First-principles data

r²SCAN predicts that LiNi2Si4 (space group R-3m) has a mass density of 3.88 g/cm3, a decomposition energy (negative if stable) of 119 meV per atom, an atomisation energy per atom of 4.49 eV atom⁻¹ and a DOS(EF) of 0.26 per eV per atom.

r²SCAN predicts that the Ga2 La6 Pd1 (101̄2) surface (space group P6̄2m) has a work function of 2.75 eV.

r2SCAN+rVV10 predicts that the (331) surface of Rh2ZnTe (space group Fm-3m) has a surface energy per unit area of 0.73 J m⁻².

r2SCAN+rVV10 predicts that Al2 Cu1 F15 In2 (space group P1̄) has an E-modulus of 97 GPa.